DFT results

r2SCAN-D4//ωB97X-D3(BJ) predicts that the Ge(GeH3)Cl2 + Cl⁻ channel of DEA to gaseous Ge(GeH3)Cl3 (remark: not checked against measurements) has a thermochemical reaction threshold ΔE(0 K) of 0.21 eV. PBEsol (partly with r2SCAN force constants) + T-matrix and Boltzmann transport gives Si at the Sn position in rutile tin dioxide (neutral, defect concentration 1 × 10²⁰ cm⁻³) (remark: the same calculation in r2SCAN missed its lab check) a mean phonon-defect scattering rate at 1.5 THz (mass perturbation only) of 0.49 ns⁻¹, a mean phonon-defect scattering rate at 2 THz (mass perturbation only) of 1.6 ns⁻¹, a mean phonon-defect scattering rate at 3 THz (mass perturbation only) of 10 ns⁻¹, a mean phonon-defect scattering rate at 4 THz (mass perturbation only) of 35 ns⁻¹, a mean phonon-defect scattering rate at 6 THz (mass perturbation only) of 47 ns⁻¹ and a mean phonon-defect scattering rate at 8 THz (mass perturbation only) of 64 ns⁻¹. harmonic transition-state theory on rev-vdW-DF2 gives the reaction CH2CHCH(CH2)O* + O* → CH2CH(O)CHCH* + OH* on Mo(110) (remark: this method missed its lab check on barriers) a log10 of the forward reaction rate per site in s⁻¹ at unit coverages and 200 °C of 1.7, a log10 of the forward reaction rate per site in s⁻¹ at unit coverages and 300 °C of 3.7, a log10 of the forward reaction rate per site in s⁻¹ at unit coverages and 400 °C of 5.1 and a log10 k_b (s⁻¹ per site, unit coverages) at 300 °C of 7.6. HSE06 + transition-state theory with a kT/h prefactor gives an N DB with two Si back bonds near the Si2N2O/(001) Si interface (0.9 Å into the amorphous Si2N2O from interface 1, total charge +1, reaction: among the atoms of N-H + H on an anion, a step that breaks Si-H, Si-Si, Si-H and N-H and forms Si-Si, Si-N and H-H) (remark: one path at one site in one model; a more direct path may be much lower; an end point may not be fully relaxed; more than one step, with one saddle converged; not checked against measurements) a log10 of the reverse-reaction rate per second with zero-point vibrational energy correction, 125 °C of 2.6 and a log10 of the reverse-reaction rate per second with zero-point vibrational energy correction, 400 °C of 7.1. HISS + transition-state theory with a kT/h prefactor predicts that V_O near the a-SiO2/a-InGaZnO4 interface, model 2 (6.4 Å into the amorphous InGaZnO4 from interface 2, total charge +1, reaction: H in the O vacancy → the vacancy + H on a nearby anion) (remark: one path at one site in one model; not checked against measurements) has an order of magnitude, log10(k/s⁻¹), of the forward rate with zero-point vibrational energy correction at 125 °C of -14.3, an order of magnitude, log10(k/s⁻¹), of the forward rate with zero-point vibrational energy correction at 400 °C of -2.9, a log10 of the reverse-reaction rate per second with zero-point vibrational energy correction, 125 °C of -4.8 and a log10 of the reverse-reaction rate per second with zero-point vibrational energy correction, 400 °C of 2.6. r²SCAN predicts that an O atom (bonded to 1 In, 1 Ga and 2 Zn; 3.59 Å from the defect) at an O vacancy (charge +2; the missing O was bonded to 1 In, 1 Ga and 2 Zn; nearest metals Zn at 1.9 Å, Ga at 2.1 Å, Zn at 2.5 Å, In at 3.0 Å and Ga at 3.1 Å) in amorphous InGaZnO4 (a-InGaZnO4) (remark: such values missed their lab check; a learned potential made the glass) has a nuclear quadrupole coupling constant C_Q of ¹⁷O of 2.62 MHz and an EFG tensor asymmetry of 0.28. r2SCAN-D4//ωB97X-D3(BJ) gives the gas-phase ion-pair formation e⁻ + CoCp(CO)2 → Co(CO)2⁺ + Cp⁻ + e⁻ (remark: not checked against measurements) a thermochemical reaction threshold ΔE(0 K) of 9.43 eV. detailed balance with unit sticking on RPBE//rev-vdW-DF2 predicts that HN(CH3)2(ads) on Ru(10-11) (remark: the same calculation in rev-vdW-DF2 missed its lab check on binding energies) has a log10 k_des (s⁻¹) at 200 °C of 11.3, a log10 k_des (s⁻¹) at 300 °C of 12.2 and a log10 k_des (s⁻¹) at 400 °C of 12.8.